Sr incorporated on the Zr sublattice complexed with an O vacancy defect in monoclinic ZrO₂ (charge +1, spin 1/2, on the O site with 3 Zr at a mean 2.09 Å, about C1 symmetry, nucleus: Sr with 7 O at 2.29 to 3.01 Å, part of the defect, 4.24 Å from the atom with the most spin) was studied in HSE06 (remark: this charge is never the stable one), where its f-orbital spin population in the atom's PAW sphere equals 0.001 electrons.